First-principles data

According to PBE0, orthorhombic AcRb2F5 [No. 63] has a computed min. direct gap of 8.23 eV, a computed fundamental gap including spin–orbit effects of 8.05 eV, a crystallographic density D_x of 5.05 g cm⁻³ and a formation energy ΔE_cp relative to the most competing phases of 72 meV per atom. At the HSE level, orthorhombic diarsenic pentoxide [No. 62] shows a computed min. direct gap of 2.99 eV. At the HSE level, Li2Mg3Ge2Se8 [P21] shows a computed min. direct gap of 2.24 eV and a computed fundamental gap including spin–orbit effects of 2.16 eV. At the HSE level, 2H-barium nickel trioxide [No. 194] shows a computed min. direct gap of 3.26 eV. At the HSE level, Y3O4F [Cmc21] shows a computed min. direct gap of 5.41 eV and a computed fundamental gap including spin–orbit effects of 5.41 eV. At the HSE level, hexagonal WMgN2 [No. 194] shows a computed min. direct gap of 2.40 eV and a computed fundamental gap including spin–orbit effects of 1.58 eV. At the HSE level, orthorhombic BiSr4LiTe3 [No. 59] shows a computed min. direct gap of 1.81 eV and a computed fundamental gap including spin–orbit effects of 1.35 eV. At the HSE level, triclinic Bi2LiNaO6 [No. 2] shows a computed min. direct gap of 2.90 eV, a computed fundamental gap including spin–orbit effects of 2.76 eV, a crystallographic density D_x of 6.65 g cm⁻³ and a formation energy ΔE_cp relative to the most competing phases of 19 meV per atom. According to HSE, tetragonal Be2Si2C3 [No. 115] has a computed min. direct gap of 1.10 eV. According to HSE, tetragonal ZnAc2O4 [No. 138] has a computed min. direct gap of 3.10 eV, a computed fundamental gap including spin–orbit effects of 3.12 eV, a crystallographic density D_x of 9.24 g cm⁻³ and a formation energy ΔE_cp relative to the most competing phases of 48 meV per atom. At the HSE level, indium(III) nitride shows a computed min. direct gap of 0.71 eV and a crystallographic density D_x of 6.93 g cm⁻³. Measurements on InN (P63mc) find a band gap of 0.7 eV (300 K, direct) and a density of 6.81 g/cm³ (298 K). According to HSE, Cs2SnI6 [Fm-3m] has a computed min. direct gap of 0.77 eV.